Simulation summary

When butylphosphonic acid adsorbed on AlN(0001) fully covered by NH2 and NH3 in a 3:1 ratio, one per top Al site (1.00 nm² cell) is calculated with ωB97M-V//r2SCAN+rVV10 (remark: not checked against measurements; the polar slab has an unscreened field), the molecular adsorption energy (negative if bound) is -1.01 eV. We ran LAK on r2SCAN geometries on a Zn atom (bonded to 4 O at 1.94 to 2.06 Å) in amorphous phase of In-Ga-Zn-O with 5:1:3 cation stoichiometry (defect-free, quenched sample 4) (remark: such values missed their lab check; a learned potential made the glass) and found that its ⁶⁷Zn C_Q is 22.1 MHz. We ran transition-state theory on optB88-vdW//r2SCAN+rVV10 on pentakis(dimethylamido)tantalum adsorbed on a full inhibitor layer of acetic acid (bound by AcOH → C2H3O2* + ½ H2; 7.4 per nm²) on bare tungsten(110) (1.48 nm² cell, gas at 10 Pa) (remark: not checked against measurements; with estimated vibrations) and found that its log10 of the equilibrium fractional coverage of the molecular (non-dissociated) precursor state at 250 °C, ignoring its reactions is -8.6. We ran r2SCAN on polar o-HfO2 co-doped on the cation sublattice with La (3.12%) and Ta (3.12%) (stress-free, one quasi-random Hf30LaTaO64 cell, uniform polarization reversal through the tetragonal structure) (remark: the same calculation in r2SCAN+rVV10 missed its lab check; real films switch at far lower fields) and found that its intrinsic coercive field for forward switching, from the steepest slope of the energy path is 17.1 MV/cm and its intrinsic Ec from the steepest slope of the path (backward) is 16.5 MV/cm. When an O atom (neighbours Ga at 1.88 Å (which has 4 O), Ga at 2.05 Å (5 O), In at 2.27 Å (6 O), In at 2.44 Å (6 O); 3.56 Å from the defect) at interstitial H (charge -1; as H on metal; nearest metals In at 1.9 Å, In at 2.0 Å, Ga at 2.6 Å, In at 2.9 Å and Ga at 3.4 Å) in In-Ga-O in the amorphous phase (In:Ga at. ratio 1:1) is calculated with r2SCAN ΔSCF (remark: not checked against measurements; a learned potential made the glass; usually not the lowest form at this charge; includes a lasting rearrangement of the glass; without the cell's charged background, about 0.2 eV higher per unit of positive charge), the O 1s core-level binding energy shift relative to the O average in the defect-free film is 0.17 eV. We ran harmonic transition-state theory on optB88-vdW//rev-vdW-DF2 on SiClF2* → SiF2* + Cl* on Ru/Si-terminated RuSi(110) with the CsCl structure (remark: the same calculation in rev-vdW-DF2 missed its lab check on barriers) and found that its log₁₀ of the forward rate constant kf (s⁻¹) at 200 °C is 4.4, its log₁₀ of the forward rate constant kf (s⁻¹) at 300 °C is 5.8, its log₁₀ of the forward rate constant kf (s⁻¹) at 400 °C is 6.9 and its base-10 logarithm of the per-site reverse rate constant in s⁻¹ at 300 °C and unit coverages is 9.9. We ran RPBE//rev-vdW-DF2 on the reaction Ni(CH2CHCH2)(Cp)* → Ni(CH2CHCH2)* + (Cp)* on Ni/Si-terminated NiSi(111) precovered with 13.0 Si per nm² (1.16 nm² cell) (remark: this method puts whole depositions too far uphill) and found that its ΔE of reaction with adsorbates at infinite separation is -1.55 eV. When a rearranged form of bare monoclinic HfO2(001), after adsorbing 2.8 HCl per nm² (1.05 nm² cell) is calculated with RPBE//r2SCAN+rVV10, the vacuum potential energy step change from the unmodified surface, relative to the deep-slab potential is 0.12 eV.